Computed values

| compound | case | functional | remark | result |
|---|---|---|---|---|
| adsorbed SiH₄ on the hydroxylated (001) surface of monoclinic ZrO₂, with 7.5 bridging OH groups per nm² | undissociated, 0.93 molecules/nm² | RPBE-D3//r²SCAN+rVV10 | not checked against measurements | adsorption energy, defined as E(adsorbate/surface) − E(surface) − E(free adsorbate) -0.33 eV |
| ZnCl₂ on α-cristobalite SiO₂(101) with 4.9 single silanols per nm² | undissociated, 0.61 molecules/nm² | ωB97M-V//r²SCAN+rVV10 | the same calculation in r2SCAN+rVV10 missed its lab check | adsorption energy, defined as E(adsorbate/surface) − E(surface) − E(free adsorbate) -1.30 eV |
| AlMe2Cl adsorbed on bare monoclinic WO3(001) | coverage 0.92 per nm², intact | ωB97M-V//r²SCAN+rVV10 | not checked against measurements; counts from the monomer, though the vapour can be largely dimers; at best metastable, as a reacted form is lower in r2SCAN+rVV10 | adsorption energy, defined as E(adsorbate/surface) − E(surface) − E(free adsorbate) -1.66 eV |
| GeH₄ on clean MgO(100) | undissociated, 0.71 molecules/nm² | HSE06-D3//r²SCAN+rVV10 | not checked against measurements | adsorption energy, defined as E(adsorbate/surface) − E(surface) − E(free adsorbate) -0.45 eV |
| PH₃ on an a-Al₂O₃ surface with an OH density of 7.2 nm⁻² | undissociated, 0.90 molecules/nm² | HSE06-D3//r²SCAN+rVV10 | not checked against measurements; one small patch, and a learned potential made the glass; the surface is metastable, as it has a lower form | adsorption energy, defined as E(adsorbate/surface) − E(surface) − E(free adsorbate) -0.57 eV |
| RuCp2 adsorbed on TiN(111), with a full layer of NH in the places of the next N | undissociated, 1.08 molecules/nm² | rev-vdW-DF2 | not checked against measurements; an idealized termination | adsorption energy, defined as E(adsorbate/surface) − E(surface) − E(free adsorbate) -0.51 eV |
| atomic chlorine adsorbed on the Al-terminated (100) surface of RuAl with 20.5 preadsorbed oxygen atoms per nm² | 1.07 nm² surface supercell | optB88-vdW//rev-vdW-DF2 | the same calculation in rev-vdW-DF2 missed its lab check on clean surfaces; the surface itself rearranges; the layer rearranges into a lower form than its reference; may include a further rebuilding of the surface | energy of adsorption (negative = exothermic) -3.47 eV; adsorption energy penalty vs. the clean surface (positive = weaker binding) 0.77 eV |
| (benzene)(1,3-cyclohexadiene)ruthenium adsorbed on bare Mo(110) | coverage 0.89 per nm², intact | r²SCAN+rVV10 | this method missed its lab check; partly dissociated, with a bond stretched by over 18% | adsorption energy, defined as E(adsorbate/surface) − E(surface) − E(free adsorbate) -3.75 eV |
| H₂O_ads on tungsten (110) | - | RPBE//rev-vdW-DF2 | the same calculation in rev-vdW-DF2 missed its lab check | energy of adsorption (negative = exothermic) -0.33 eV |
| H₂O/monolayer MoS₂, freestanding | undissociated, 0.72 molecules/nm² | rev-vdW-DF2//r²SCAN+rVV10 | not checked against measurements | adsorption energy, defined as E(adsorbate/surface) − E(surface) − E(free adsorbate) -0.13 eV |
| MeNCH2 adsorbed on bare Cu(111) | undissociated, 1.14 molecules/nm² | r²SCAN+rVV10 | this method missed its lab check | adsorption energy, defined as E(adsorbate/surface) − E(surface) − E(free adsorbate) -0.96 eV |
| HF on Ge(111) terminated by one Cl atom per surface Ge atom | undissociated, 0.80 molecules/nm² | r²SCAN+rVV10 | not checked against measurements | adsorption energy, defined as E(adsorbate/surface) − E(surface) − E(free adsorbate) -0.17 eV |
| MeCHO adsorbed on bare Co(0001) | undissociated, 1.19 molecules/nm² | rev-vdW-DF2 | the same calculation in r2SCAN+rVV10 missed its lab check | adsorption energy, defined as E(adsorbate/surface) − E(surface) − E(free adsorbate) -0.95 eV |
| CH₃_ads on iridium (111) | - | rev-vdW-DF2 | this method missed its lab check | energy of adsorption (negative = exothermic) -2.22 eV; formation energy with CH₄(g) and H₂(g) as reference states 0.24 eV |
| NH₃ on OH-terminated Si(111), all top-layer Si dangling bonds capped by OH | undissociated, 0.87 molecules/nm² | ωB97M-V//r²SCAN+rVV10 | not checked against measurements; an idealized termination | adsorption energy, defined as E(adsorbate/surface) − E(surface) − E(free adsorbate) -0.65 eV |
| 1,3-dimethylimidazol-2-ylidene adsorbed on diamond(100)-(2×1), with one H on each dimer atom | undissociated, 0.99 molecules/nm² | rev-vdW-DF2//r²SCAN+rVV10 | not checked against measurements | adsorption energy, defined as E(adsorbate/surface) − E(surface) − E(free adsorbate) -0.45 eV |
| Ni(iPr-amd)2 adsorbed on Ni/Si-terminated NiSi(111) precovered with 2.6 H per nm² | 1.54 nm² cell, iPr-amd: N,N'-diisopropylacetamidinate | RPBE//rev-vdW-DF2 | the same calculation in rev-vdW-DF2 missed its lab check on clean surfaces; the surface itself rearranges; the layer rearranges into a higher form than its reference, and a lower one may exist | energy of adsorption (negative = exothermic) 0.70 eV |
| Ti(OMe)4 adsorbed on hydroxylated monoclinic HfO2(-111), with 2.3 terminal OH and 2.3 bridging OH per nm² | undissociated, 0.76 molecules/nm² | ωB97M-V//r²SCAN+rVV10 | not checked against measurements; counts from the monomer, though the vapour can be largely dimers; a bond of the surface opens | adsorption energy, defined as E(adsorbate/surface) − E(surface) − E(free adsorbate) -3.92 eV |
| atomic Cl adsorbed on bare C54-TiSi2(001) | adsorbate loading of 0.64 per nm² | r²SCAN+rVV10 | not checked against measurements; the clean slab may have lower forms; the thin slab distorts; the surface is metastable, as it has a lower form; a bond of the surface opens | adsorption energy, defined as E(adsorbate/surface) − E(surface) − E(free adsorbate) -4.22 eV; adsorption energy using one-half the total energy of free Cl₂ as the zero -2.91 eV |
| adsorbed H₂O on the clean (001) face of tetragonal W₂N (isostructural with β-Mo₂N) | undissociated, 0.68 molecules/nm² | rev-vdW-DF2 | the same calculation in r2SCAN+rVV10 missed its lab check; the surface is metastable, as it has a lower form | adsorption energy, defined as E(adsorbate/surface) − E(surface) − E(free adsorbate) -0.93 eV |
| atomic H adsorbed on bare Re(0001) | coverage 0.95 per nm² | r²SCAN+rVV10 | this method missed its lab check | adsorption energy, defined as E(adsorbate/surface) − E(surface) − E(free adsorbate) -3.24 eV; adsorption energy using one-half the total energy of free H₂ as the zero -0.91 eV |
| GaEt3 adsorbed on bare cubic TaN(100), distorted | coverage 0.65 per nm², intact | vdW-DF2 | the same calculation in r2SCAN+rVV10 missed its lab check; the thin slab distorts; the surface is metastable, as it has a lower form | adsorption energy, defined as E(adsorbate/surface) − E(surface) − E(free adsorbate) -1.03 eV |
| HF adsorbed on amorphous Si3N4 with 4.3 NH2 and 4.3 NH per nm² | coverage 0.86 per nm², intact | HSE06-D3//r²SCAN+rVV10 | not checked against measurements; one small patch, and a learned potential made the glass; the surface is metastable, as it has a lower form | adsorption energy, defined as E(adsorbate/surface) − E(surface) − E(free adsorbate) -0.93 eV |
| atomic O adsorbed on fluorinated hexagonal La2O3(0001), with 15.0 F per nm² | coverage 0.83 per nm² | HSE06-D3//r²SCAN+rVV10 | not checked against measurements; the clean slab may have lower forms; one of several forms of this termination; the surface is metastable, as it has a lower form; a bond of the surface opens | adsorption energy, defined as E(adsorbate/surface) − E(surface) − E(free adsorbate) -2.65 eV; adsorption energy using one-half the total energy of free O₂ as the zero 0.07 eV |
| InMe3 adsorbed on 4H-SiC(0001), with one OH on each top Si atom | undissociated, 1.02 molecules/nm² | rev-vdW-DF2//r²SCAN+rVV10 | not checked against measurements; an idealized termination | adsorption energy, defined as E(adsorbate/surface) − E(surface) − E(free adsorbate) -0.52 eV |
| C₂H₂ adsorbed on the Rh(111) surface precovered with 4.0 × 10^14 C atoms/cm² | 1.01 nm² surface supercell | optB88-vdW//rev-vdW-DF2 | the same calculation in rev-vdW-DF2 missed its lab check on clean surfaces | energy of adsorption (negative = exothermic) -2.40 eV; adsorption energy penalty vs. the clean surface (positive = weaker binding) 0.32 eV |
| SiH₂Cl₂ adsorbed on hydroxylated β-Ga₂O₃(010) with 5.8 terminal OH and 5.8 bridging OH per nm² | undissociated, 0.73 molecules/nm² | ωB97M-V//r²SCAN+rVV10 | not checked against measurements; at best metastable, as a reacted form is lower in r2SCAN+rVV10; a bond of the surface opens | adsorption energy, defined as E(adsorbate/surface) − E(surface) − E(free adsorbate) -0.89 eV |
| ZrCp(NMe2)3 adsorbed on chlorinated rutile TiO2(110), with 2.6 terminal Cl and 2.6 bridging Cl per nm² | coverage 0.87 per nm², intact | rev-vdW-DF2//r²SCAN+rVV10 | not checked against measurements; its spin isn't that in which it was relaxed; the program warned about an electronic state; the gap nearly closes, so it's sensitive to the cell and method; depends on the slab's thickness | adsorption energy, defined as E(adsorbate/surface) − E(surface) − E(free adsorbate) -1.22 eV |
| SiBr₄/HfSi(210) (Si termination, lattice parameters b < c < a) | - | optB88-vdW//rev-vdW-DF2 | the same calculation in rev-vdW-DF2 missed its lab check | energy of adsorption (negative = exothermic) -1.00 eV; formation energy (gas-phase references: HBr, SiH₄, H₂) -4.09 eV |
| POF₃_ads on ruthenium (0001) | - | r²SCAN+rVV10//rev-vdW-DF2 | the same calculation in rev-vdW-DF2 missed its lab check; some starts fell apart, so it may be short-lived | energy of adsorption (negative = exothermic) -1.06 eV; formation energy (gas-phase reference states: H₂O, PH₃, HF, H₂) -3.10 eV |
| TaCl5 adsorbed on fluorinated wurtzite ZnO(10-10), with 11.9 F per nm² | coverage 0.75 per nm², intact | ωB97M-V//r²SCAN+rVV10 | not checked against measurements; the surface is metastable, as it has a lower form; at best metastable, as a reacted form is lower in r2SCAN+rVV10; a bond of the surface opens | adsorption energy, defined as E(adsorbate/surface) − E(surface) − E(free adsorbate) -1.64 eV |
| atomic chlorine adsorbed on the GaAs(110) surface with one OH on each topmost Ga atom and one H on each topmost As atom | adsorbate loading of 0.74 per nm² | r²SCAN+rVV10 | not checked against measurements; a bond of the surface opens | adsorption energy, defined as E(adsorbate/surface) − E(surface) − E(free adsorbate) -2.53 eV; adsorption energy using one-half the total energy of free Cl₂ as the zero -1.23 eV |